At the DFT (r2SCAN) level, TiMoCo6 (P-6m2) (-1% biaxial strain in the (0001) plane) shows an electronic DOS in a window of about ±0.2 eV centered on the Fermi energy of 0.777 states/eV per atom, a strain-induced change in total energy of 4.098 meV per atom and an average of the two in-plane principal stresses (tension taken as positive) of -5.731 GPa.
According to SOGGA, RhAu8 (I4/mmm) (+3% uniaxial strain along [001]) has an electronic DOS in a window of about ±0.2 eV centered on the Fermi energy of 0.462 states/eV per atom, a strain-induced change in total energy of 1.883 meV per atom and an axial stress under uniaxial loading (tensile positive) of 1.777 GPa.